Within rVV10, an aluminum atom occupying a germanium lattice site (AlGe) (site 1 of 5) in Sn2Ge6Se7Te (space group Cm, #8) (on 1 of 12 sublattice sites) is found to have a substitution energy of -0.06 eV.

Within r²SCAN, a silver atom occupying a copper lattice site (AgCu) (next to 10 Cu and 2 Ti) in TiCu8 (space group I4/mmm, #139) (on 1 of 24 sublattice sites) is found to have a substitution energy of 0.57 eV.

A lanthanum atom occupying a strontium lattice site (LaSr) in BaSr4Ca4 (space group I4/mmm, #139) (on 1 of 12 sublattice sites) was studied in r2SCAN-L (remark: doubtful: it includes the strain energy of another functional's geometry), where its substitution energy equals 0.46 eV.

Al substituting for Ga in WNi6Ga (space group P4/mmm) (1 in 4) was studied in r2SCAN+SOC, where its substitution energy equals -0.52 eV.

Within GGA-PBEsol, an indium atom occupying a tin lattice site (InSn) in TiRhCoSn (space group F-43m, #216) (on 1 of 8 sublattice sites) (remark: not the ground state) is found to have a substitution energy of 0.20 eV.

Within HSE, a bismuth atom occupying a tin lattice site (BiSn) (site 3 of 5) in SiSn (space group C2, #5) (on 1 of 15 sublattice sites) (remark: doubtful: it includes the strain energy of another functional's geometry) is found to have a substitution energy of 1.06 eV.

A lithium atom occupying a zinc lattice site (LiZn) (site 2 of 3) in Ca2Pt3PdZn4 (space group P-4m2, #115) (on 1 of 16 sublattice sites) was studied in GGA-PBEsol, where its substitution energy equals 0.16 eV.

Within GGA-PBEsol, a tin atom occupying a nitrogen lattice site (SnN) in Ag3NO3Se (space group R3c, #161) (on 1 of 4 sublattice sites) is found to have a substitution energy of -0.56 eV.

A zirconium atom occupying a vanadium lattice site (Zr_V) in hafnium pyrovanadate (space group Pa-3, #205) (on 1 of 8 sublattice sites) was studied in GGA-PBEsol, where its substitution energy equals 0.91 eV.

Within HSE, N substituting for O in MgZr3O (space group Pm-3m) (1 in 8) (remark: doubtful: it includes the strain energy of another functional's geometry) is found to have a substitution energy of 1.22 eV.

A cadmium atom occupying an aluminum lattice site (CdAl) (site 3 of 4) in Ti2TaAl9 (space group P-1, #2) (on 1 of 18 sublattice sites) was studied in r²SCAN, where its substitution energy equals 1.44 eV.

A germanium atom occupying a gallium lattice site (GeGa) in In3Ga2As3Sb2 (space group F222, #22) (on 1 of 6 sublattice sites) was studied in r²SCAN, where its substitution energy equals 1.20 eV.

A gold atom occupying an indium lattice site (AuIn) (site 2 of 2) in In3Te4 (space group R-3m, #166) (on 1 of 12 sublattice sites) was studied in rVV10, where its substitution energy equals 0.87 eV.

Within AM05, Mn substituting for Al in Pd2Al (space group Pnma) (1 in 8) (remark: doubtful: it includes the strain energy of another functional's geometry) is found to have a substitution energy of 1.99 eV.

Within GGA-PBEsol, a silver atom occupying a ruthenium lattice site (AgRu) in Ta2RuSi2 (space group C2/m, #12) (on 1 of 6 sublattice sites) is found to have a substitution energy of 2.95 eV.

A silicon atom occupying a gallium lattice site (SiGa) in Pt3GaO8 (space group R-3m, #166) (on 1 of 4 sublattice sites) was studied in r2SCAN+D3(BJ), where its substitution energy equals -3.34 eV.